Formula	Space group	System	Functional	Remark	Result
AgGa2Sc4Zn	R-3m, rhombohedral	neutral Sc antisite on the Ga site, simulation box of 32 atoms	r²SCAN	-	density of states N(E) averaged over approximately EF ± 0.4 eV 0.848 states/eV per atom
Ag2Pt	P-3m1, trigonal	-	r²SCAN	-	average volume per atom 16.3 Å³/atom
PtAl4Ge	P4/mmm	(101) surface, 10.3 Å film	DFT-LDA	doubtful: it includes the strain energy of another functional's geometry	surface formation energy 1.01 J m-2
S2Se2SnZr	Cm, monoclinic	Ta substitutional on Sn (5-fold site), site fraction 1/4	HSE	doubtful: it includes the strain energy of another functional's geometry	substitution energy E_sub -1.88 eV
Al4CoCu5	C2/m, monoclinic	-	PET-OMat-S (machine-learned potential)	-	average volume per atom 13.5 Å³/atom
(100) As2GaPd7 surface	I4/mmm, tetragonal	thickness t = 3.9 Å	GGA-PBEsol	-	density of states N(E) averaged over approximately EF ± 0.2 eV 0.612 states/eV per atom
Hf2MnIr	P4/mmm	(110) surface, 4.5 Å film	r²SCAN	-	magnetization M 0.65 μB per atom
F6Li2MgMn	R3, rhombohedral	-	LMBJ	-	maximum atom-resolved spin moment 4.706 μB
yttrium(III) oxide	-	(001) slab, ca. 13 Å thick	GGA-PBEsol	-	E_vac − E_VBM 4.05 eV
Al3Ni2Y	P6/mmm, hexagonal	neutral Y vacancy defect (18-fold site), simulation box of 36 atoms	r²SCAN	-	density of states N(E) averaged over approximately EF ± 0.4 eV 0.434 states/eV per atom
(100) AgGeInO4 surface	I-4, tetragonal	thickness t = 5.4 Å	HSE	-	calculated minimum direct band gap 2.268 eV
(100) Sc2Se surface	Pnma, orthorhombic	thickness t = 14.4 Å	GGA-PBEsol	-	surface formation energy 1.04 J m-2